Crystal & Case & Functional & Remark & Result \\
\hline
reaction Rh(EtCp)(cod)* → Rh(cyclo[C(CHCH3)CHCHCHCH])(cod)* + H* on Rh(111) precovered with 5.7 NH per nm² & 1.57 nm² cell, cod: 1,5-cyclooctadiene & rev-vdW-DF2 & this method missed its lab check on clean surfaces' barriers & transition-state energy relative to the adsorbed reactant 1.20 eV \\
reaction MoO2(acac)2* → MoO2(CH3C(O)CC(CH3)O)(acac)* + H* on Mo(110) precovered with 1.1 acac per nm² & 1.75 nm² cell, acac: acetylacetonate & rev-vdW-DF2 & this method missed its lab check on clean surfaces' barriers; the program warned about an electronic state; the barrier may be far too high, as the path may not begin at the reactant's lowest pose; the search may have missed a lower arrangement of the layer & transition-state energy relative to the adsorbed reactant 0.88 eV \\
H loss from NH2* to form NH* and H* on the Si-terminated (112) facet of tetragonal-phase MoSi2 already carrying 16.9 Si adatoms per nm² & 1.24 nm² cell & optB88-vdW//rev-vdW-DF2 & the same calculation in rev-vdW-DF2 missed its lab check on clean surfaces' barriers; the surface itself rearranges; the layer rearranges into a lower form than its reference; the layer has a lower arrangement that the search missed; counts from the reactant's rearranged layer & transition-state energy relative to the adsorbed reactant 1.26 eV \\
the reaction IrO(MeCp)* → IrO* + (MeCp)* on Ir(100) & - & optB88-vdW//rev-vdW-DF2 & the same calculation in rev-vdW-DF2 missed its lab check; an adsorbate's ring lies on the surface, and has nearly left its metal & transition-state energy relative to the adsorbed reactant 0.25 eV \\
NH3* → NH2* + H* on ethylbenzene-precovered Ru(10-15) (1.8 molecules/nm²) & 1.69 nm² cell, PhEt: ethylbenzene & RPBE//rev-vdW-DF2 & - & transition-state energy relative to the adsorbed reactant 1.16 eV; E_a of the reverse step, with the products adsorbed apart as the reference 1.67 eV \\
reaction Cu(CF3C(O)CC(CF3)O)(cod)* → Cu(cod)* + CF3C(O)CC(CF3)O* on Al/Cu-terminated η2-CuAl(001) (axes b < c < a) & cod: 1,5-cyclooctadiene & r2SCAN+rVV10//rev-vdW-DF2 & the same calculation in rev-vdW-DF2 missed its lab check & transition-state energy relative to the adsorbed reactant 0.19 eV \\
decomposition of SiH3N(CH3)2* to N(CH3)2* + SiH3* on C54-structured TiSi2(111) with Si termination and a precoverage of 4.4 CH3CH(CH3)O/nm² & 1.36 nm² cell & rev-vdW-DF2 & this method missed its lab check on clean surfaces' barriers; the surface itself rearranges; the layer rearranges into a lower form than its reference; an adsorbed state may be short-lived; it may split as it lands; the layer has a lower arrangement that the search missed; counts from the reactant's rearranged layer; the top may be too high, as its layer is in a higher form than the reactant's; the search may have missed a lower arrangement of the layer & transition-state energy relative to the adsorbed reactant 3.01 eV \\